Calculated properties

Compound & Symmetry & Functional & Result \\
\hline
SrCaTe2 & R-3m & r2SCAN+rVV10 shifted to the HSE06 gap & theoretical absorption edge offset above Eg 1.01 eV; photon energy hν at the 10 per micron onset of direct absorption 3.44 eV; absorption coefficient at 589 nm from direct transitions 0.00 per μm; ideal solar cell efficiency for a 0.5 μm thick absorber with direct absorption only 1.3 % \\
Mn4BiSb3 & Pmm2 & r2SCAN & G-modulus 31.7 GPa; elastic modulus (E) 78.9 GPa; Poisson's ratio 0.25; crystallographic density Dx 7.39 g/cm³; bulk modulus (K) 50.0 GPa; universal anisotropy 0.57 \\
tetragonal SrRh2SnP & P4/nmm, No. 129 & r2SCAN & Sr-site Vzz 3.39 ×10²¹ V/m²; η of the EFG at Sr 0.00; unsigned quadrupole coupling constant (QCC) of Sr 25.0 MHz; highest nuclear quadrupole resonance frequency of strontium 4.16 MHz; Sn-site Vzz -13.1 ×10²¹ V/m²; η of the EFG at Sn 0.00 \\
Y2Cr4Ge3C3 & C2/c & r2SCAN & E_form -0.32 eV atom⁻¹ \\
tetragonal NdCo2As2 & I4/mmm, No. 139 & r2SCAN & neodymium 5d occupation number per atom 2.4; mean energy of the filled neodymium 5d states measured from the Fermi level -3.02 eV; cobalt 3d occupation number per atom 8.0; mean energy of the filled cobalt 3d states measured from the Fermi level -2.04 eV; arsenic 4s occupation number per atom 1.6; mean energy of the filled arsenic 4s states measured from the Fermi level -12.30 eV \\
monoclinic MnIr3 & C2/m, No. 12 & r2SCAN & average atomic basin volume of manganese from Bader analysis 9.5 Å3; average atomic basin volume of iridium from Bader analysis 15.5 Å3 \\
monoclinic Sr2P2S6 & P21/c, No. 14 & r2SCAN + spin-orbit coupling & spin splitting of the valence band 0.00 meV; VB spin-splitting coefficient α 0.00 eV Å; conduction-electron spin splitting 0.00 meV; linear spin-splitting coefficient of the conduction band 0.00 eV Å \\
orthorhombic ZnVO3 & Pnma, No. 62 & r2SCAN+U & volume 9.6 Å³ per atom \\
rhombohedral SrGaF6 & R-3m, No. 166 & r2SCAN & Fermi-level density of states 0.56 per eV per atom \\
monoclinic BiInS2 & C2/m, No. 12 & r2SCAN+rVV10 & average atomic basin volume of bismuth from Bader analysis 35.5 Å3; average atomic basin volume of indium from Bader analysis 15.2 Å3; average atomic basin volume of sulfur from Bader analysis 27.9 Å3 \\
TlNO3-II & P31, No. 144 & r2SCAN shifted to the HSE06 gap & photon energy hν at the 1 per micron onset of direct absorption 4.73 eV; theoretical absorption edge offset above Eg 0.05 eV; photon energy hν at the 10 per micron onset of direct absorption 4.83 eV; absorption coefficient at 589 nm from direct transitions 0.00 per μm; ideal solar cell efficiency for a 0.5 μm thick absorber with direct absorption only 0.0 % \\
triclinic V3S5 & P1, No. 1 & r2SCAN & CB effective mass me* at 16° from the a* direction 2.2 m₀; conduction-band effective mass at 19° from the c axis 4.9 m₀; effective mass of electrons at an angle of 11° to the crystallographic b axis 7.0 m₀ \\